At the HSE06@PBE level, InGaS2 (R3m) shows a theoretical widest band gap in the vicinity of the Fermi level of 1.715 eV and a theoretical HOMO-LUMO gap of 1.715 eV.